DFT results

We ran r²SCAN+D3(BJ) on C14H4S12 (P-1) (at 2 GPa) and found that its longest C–neighbour distance in the first coordination sphere is 1.353 Å and its volume strain ε_V is -10.22 %. When C13H16Ru (P212121, No. 19) (at 8 GPa) is calculated with HSE06+D3, the longest C–neighbour distance in the first coordination sphere is 1.477 Å and the volume strain ε_V is -23.15 %. When C10H16N2O2 (P-1, No. 2) is calculated with r²SCAN+D3(BJ), the longest C–neighbour distance in the first coordination sphere is 1.398 Å. When C8H20AsLiO4 (C2/c, No. 15) (at 12 GPa) is calculated with r²SCAN+D3(BJ), the longest C–neighbour distance in the first coordination sphere is 1.095 Å and the volume strain ε_V is -30.81 %. When YCrFeCoC (Pmmm) is calculated with PBEsol, the longest C–neighbour distance in the first coordination sphere is 1.985 Å. We ran PBEsol on Mn2C (Pnnm, No. 58) (uniaxial [010] strain of -0.8%) and found that its longest C–neighbour distance in the first coordination sphere is 1.924 Å and its strain averaged over the two transverse directions is 0.240 %. We ran HSE06+D3 on C6Cl6 (P21/c) (-0.5% biaxial strain in the (100) plane) and found that its longest C–neighbour distance in the first coordination sphere is 1.397 Å and its strain perpendicular to the (100) plane is 0.278 %. When C6H16B2Cl4N2 (P-1, No. 2) ((001)-plane biaxial strain: +3%) is calculated with HSE06+D3, the longest C–neighbour distance in the first coordination sphere is 1.091 Å. When C4H10F4GeS2 (P21/c, No. 14) is calculated with r²SCAN+D3(BJ), the longest C–neighbour distance in the first coordination sphere is 1.090 Å. We ran r²SCAN+D3(BJ) on C18H12N4 (P-1, No. 2) (at 1 GPa) and found that its longest C–neighbour distance in the first coordination sphere is 1.438 Å and its volume strain ε_V is -7.059 %. We ran r2SCAN on ZrTi2VC4 (C2/m) (-2.4% biaxial strain in the (001) plane) and found that its longest C–neighbour distance in the first coordination sphere is 2.301 Å and its strain perpendicular to the (001) plane is 1.406 %. We ran HSE06+D3 on CTe2 (carbon ditelluride) (Pbcn, No. 60) (at 1 GPa) and found that its longest C–neighbour distance in the first coordination sphere is 1.895 Å and its volume strain ε_V is -16.14 %. We ran HSE06+D3 on C5H6N2O4 (P-1, No. 2) (at 1.5 GPa) and found that its longest C–neighbour distance in the first coordination sphere is 1.309 Å and its volume strain ε_V is -8.119 %. When C14H18Br2N2Pd (P-1) (at 4 GPa) is calculated with r²SCAN+D3(BJ), the longest C–neighbour distance in the first coordination sphere is 1.483 Å and the volume strain ε_V is -16.34 %. When Si3GeC2 (Cmc21, No. 36) (uniaxial [100] strain of +1%) is calculated with HSE06, the longest C–neighbour distance in the first coordination sphere is 1.944 Å and the strain averaged over the two transverse directions is -0.163 %. When C10F8 (P21/c, No. 14) (uniaxial [010] strain of +0.8%) is calculated with rVV10, the longest C–neighbour distance in the first coordination sphere is 1.446 Å and the strain averaged over the two transverse directions is -0.335 %. When Sc2W2BC2 (P1, No. 1) ((001)-plane biaxial strain: -0.8%) is calculated with r2SCAN, the longest C–neighbour distance in the first coordination sphere is 2.365 Å and the strain perpendicular to the (001) plane is 0.358 %. We ran r2SCAN on Sc2TaC2 (C2/c, No. 15) ((001)-plane biaxial strain: -2%) and found that its longest C–neighbour distance in the first coordination sphere is 2.340 Å and its strain perpendicular to the (001) plane is 0.841 %. When C4H11NO2 (P21/c, No. 14) (at 3 GPa) is calculated with r²SCAN+D3(BJ), the longest C–neighbour distance in the first coordination sphere is 1.522 Å and the volume strain ε_V is -13.55 %. When Zr3W3C5 (Cm) (+2% biaxial strain in the (001) plane) is calculated with r2SCAN, the longest C–neighbour distance in the first coordination sphere is 2.394 Å and the strain perpendicular to the (001) plane is -1.226 %. When C20H18 (C2, No. 5) ((001)-plane biaxial strain: +3.6%) is calculated with HSE06+D3, the longest C–neighbour distance in the first coordination sphere is 1.507 Å and the strain perpendicular to the (001) plane is -4.749 %. When C6HBr2N3O6 (C2, No. 5) (at 3 GPa) is calculated with r²SCAN+D3(BJ), the longest C–neighbour distance in the first coordination sphere is 1.469 Å and the volume strain ε_V is -12.85 %. When C6H2Cl2O4 (P21/c, No. 14) ((001)-plane biaxial strain: +2%) is calculated with HSE06+D3, the longest C–neighbour distance in the first coordination sphere is 1.505 Å and the strain perpendicular to the (001) plane is -2.358 %. When C4H6Cl10Ge4 (P-1, No. 2) (uniaxial [010] strain of +0.5%) is calculated with HSE06+D3, the longest C–neighbour distance in the first coordination sphere is 1.097 Å and the strain averaged over the two transverse directions is -0.451 %.